{"formula": "Mn₂MgO₄", "sg": "I4₁/a", "case": "calculated at 600 K", "xc": "r2SCAN+U", "intragrain lattice thermal conductivity along a for a grain size of 100 nm [W/(m·K)]": 5.1, "single-grain lattice thermal conductivity κ_l (b axis, 100 nm grain) [W/(m·K)]": 5.1, "lattice thermal conductivity along the c axis within a single 100 nm grain [W/(m·K)]": 6.0}
{"formula": "MoY₃O₆", "sg": "R3̄", "case": "calculated at 600 K", "xc": "r2SCAN+U", "κ_L [W/(m·K)]": 7.2, "k_L (no isotope scattering) [W/(m·K)]": 7.3, "lattice thermal conductivity including grain-boundary scattering (100 nm grains) [W/(m·K)]": 4.7, "thermal diffusivity of the lattice [mm²/s]": 2.6, "volumetric specific heat at constant volume [MJ/(m³ K)]": 2.74, "heat-capacity-weighted relative anharmonic linewidth (% of phonon frequency)": 2.5}
{"formula": "TlNaO₂", "sg": "R3̄m", "xc": "r²SCAN", "wavenumber of the highest-lying longitudinal polar phonon [cm^-1]": 468}
{"formula": "Ga₂Cu₂Se₃S", "sg": "C2", "xc": "r2SCAN + SOC", "remark": "The undoped crystal's own electrons and holes change the coefficient by 10 μV/K or more up to 10¹⁸ per cm³ at 900 K, and the second set's often at heavier doping and lower temperature too. Those values hang on the gap, and on giving electrons and holes the same relaxation time. r2SCAN usually makes a gap too narrow. HSE06 gives these bands a gap of 1.51 eV", "intrinsic thermopower at 600 K with a scattering rate proportional to the density of states [μV/K]": -600, "intrinsic thermopower at 900 K with a scattering rate proportional to the density of states [μV/K]": -386}
{"formula": "RhAsTe", "sg": "P2₁3", "xc": "r²SCAN", "frequency of the highest phonon mode [cm^-1]": 264, "ω_LO,max at Γ [cm^-1]": 264, "mean phonon frequency [cm^-1]": 179, "T_D derived from the average phonon frequency [K]": 343, "max. phononic bandgap width [cm^-1]": 0, "zero-point energy (ZPE) [meV atom⁻¹]": 33.2}
{"formula": "Li₆Rb₅B₁₁O₂₂", "sg": "C2", "xc": "r²SCAN", "dominant Raman mode frequency [cm^-1]": 578, "percent area of the most intense Raman band": 6, "absolute Raman scattering efficiency of the strongest line [×10⁻⁹ per cm per sr]": 3.3, "Raman scattering efficiency dS/dΩ summed over all modes [×10⁻⁹ per cm per sr]": 53, "mean optical dielectric constant": 2.37}
{"formula": "AgBaTeF", "sg": "P4/nmm", "case": "inner-shell 1s electrons of F atoms, reference: LiF, in space group 225", "xc": "r²SCAN", "BE shift [eV]": 2.83, "initial-state contribution to the binding energy shift [eV]": 4.57, "final-state contribution to the CLS [eV]": -1.74}
{"formula": "Na4CoO4", "sg": "P-1", "xc": "r2SCAN+U", "shortest Co–O bond length [Å]": 1.79, "shortest Na–O bond length [Å]": 2.28}
{"formula": "SrCo₃P₄O₁₄", "sg": "P2₁/c", "xc": "r2SCAN+U", "ΔE_f [eV per atom]": -2.4}
{"formula": "AlTm", "sg": "Pbcm", "xc": "r²SCAN", "resistivity temperature coefficient α at 300 K [% per K]": 0.36, "77 K resistivity [μΩ-cm]": 12, "ρ_wire (8 nm, 300 K, best of three axes) [μΩ-cm]": 58, "300 K current-weighted mean free path of conduction electrons [nm]": 4.0, "Drude relaxation time at 300 K [fs]": 11, "κ_e (Wiedemann–Franz, 300 K) [W/(m·K)]": 10}
{"formula": "Mg₁₁Cu₂O₁₃", "sg": "C2/m", "case": "calculated at 600 K", "xc": "r²SCAN", "κ_L [W/(m·K)]": 7.6, "k_L (no isotope scattering) [W/(m·K)]": 7.6, "lattice thermal conductivity including grain-boundary scattering (100 nm grains) [W/(m·K)]": 5.9, "thermal diffusivity of the lattice [mm²/s]": 1.8, "volumetric specific heat at constant volume [MJ/(m³ K)]": 4.10, "heat-capacity-weighted relative anharmonic linewidth (% of phonon frequency)": 3.1}
{"formula": "Cu2ZnSiSe4", "sg": "I-4", "xc": "r²SCAN", "elastic constant C16 [GPa]": -0.6}
{"formula": "HfCoF₆", "sg": "R3̄", "case": "calculated at 300 K", "xc": "r2SCAN+U", "force from third-order IFCs as % of that from second-order IFCs at classical thermal displacements": 20, "% of heat-carrying phonon scattering from 4ph processes": 19, "coherences' conductivity κ_C as a percentage of total lattice thermal conductivity": 11}
{"formula": "SnSr₂S₄", "sg": "Ama2", "case": "conduction-band electrons", "xc": "r2SCAN + SOC", "thermopower S with 1e+18 carriers/cm³ at 600 K [μV/K]": -535, "thermopower S with 1e+19 carriers/cm³ at 600 K [μV/K]": -340, "thermopower S with 1e+20 carriers/cm³ at 600 K [μV/K]": -168, "thermopower S with 1e+21 carriers/cm³ at 600 K [μV/K]": -70}
{"formula": "SrGeRuO₆", "sg": "P3̄1c", "xc": "r²SCAN", "remark": "without LO-TO splitting", "highest Γ-point phonon frequency [cm^-1]": 719}
{"formula": "VBiO₄", "sg": "C2", "xc": "r²SCAN", "remark": "signs depend on the cell's orientation", "e14 component of the piezoelectric stress tensor [C/m²]": 0.01, "e16 component of the piezoelectric stress tensor [C/m²]": 0.70, "e21 component of the piezoelectric stress tensor [C/m²]": 1.09, "e22 component of the piezoelectric stress tensor [C/m²]": 1.00, "e23 component of the piezoelectric stress tensor [C/m²]": 1.05, "e25 component of the piezoelectric stress tensor [C/m²]": 0.39}